[PET-MAD, harmonic, on a structure that the potential relaxed and DFT didn't] Ba2Cu2Se3 (space group P42_12): lowest Γ-point optical phonon frequency from a machine-learned potential (negative if imaginary) = 5 cm-1, highest Γ-point phonon frequency without LO-TO splitting (machine-learning potential) = 332 cm-1, lowest phonon frequency at cell-doubling wavevectors from a machine-learning potential (negative if imaginary) = 3 cm-1, MLIP minimum phonon frequency ω_min (negative if imaginary, otherwise 0) = 0 cm-1, maximum phonon frequency (machine-learning potential) = 332 cm-1, average phonon frequency from a machine-learning interatomic potential = 121 cm-1
[PET-MAD, harmonic, on a structure that the potential relaxed and DFT didn't] Ag2IrGa (space group P4mm): lowest Γ-point optical phonon frequency from a machine-learned potential (negative if imaginary) = 40 cm-1, highest Γ-point phonon frequency without LO-TO splitting (machine-learning potential) = 235 cm-1, lowest phonon frequency at cell-doubling wavevectors from a machine-learning potential (negative if imaginary) = 19 cm-1, MLIP minimum phonon frequency ω_min (negative if imaginary, otherwise 0) = 0 cm-1, maximum phonon frequency (machine-learning potential) = 252 cm-1, average phonon frequency from a machine-learning interatomic potential = 122 cm-1